Calculated properties

orthorhombic TiIrO$_{4}$ (Cmmm, orthorhombic); LDA; energy of formation -2.32 eV per atom
trigonal Ga$_{2}$AlP$_{3}$ (P3m1, trigonal); GFN1-xTB (tight binding); elastic constant C44 33.63 GPa; Poisson's ratio (Hill average) 0.270; Vickers hardness (empirical estimate) 5.684 GPa; longitudinal speed of sound in a polycrystal 6.066 km/s; transverse speed of sound in a polycrystal 3.406 km/s; elastic Debye temperature 402.0 K
rhombohedral RuCoSi$_{4}$ (R$\bar{3}$m, rhombohedral); MACE-MPA-0 (machine-learned potential) (remark: without LO-TO splitting); top optical phonon 334 cm⁻¹
1T-tungsten disulfide (P$\bar{3}$m1, trigonal); r2SCAN (remark: doubtful: it includes the strain energy of another functional's geometry); energy relative to the R3m structure 322.3 meV/atom